The fluorine-sulfur pair (F$_{\mathrm{O}}$–S$_{\mathrm{O}}$) in m-hafnium dioxide (charge +1, on the O site with 3 Hf at 2.04 to 2.14 Å, atom: Hf with 5 O at 2.07 to 2.16 Å, 1 F at 2.32 Å and 1 S at 2.38 Å, 2.3 Å from the defect) was studied in r2SCAN meta-GGA, where its Bader charge of Hf (ground state) equals 2.54 e and its change in the Bader charge of Hf (from the perfect crystal) equals -0.11 e.
Within r2SCAN on r2SCAN+rVV10 geometries, a Hf atom (in Cl3H3HfO4Ta; bonded to 2 O and 3 Cl, and to O of the surface) of the adsorbed product of the step Ta-O-H* + HfCl4 → Ta-O-HfCl3* + HCl (earlier: TaCl5 binds at O-H and loses Cl as HCl, then H2O replaces the grafted group's Cl with OH, releasing HCl (four times)) on α-cristobalite SiO2(101) with 4.9 single silanols per nm² (coverage 0.61 per nm²) (remark: the product may have lower forms) is found to have a Bader charge of Hf (ground state) of 2.48 e, a Bader charge of Hf (with the core hole, counting its charge) of 2.53 e and an adsorbate's gain of Bader electrons with the core hole (which overstates the charge transfer) of 0.14.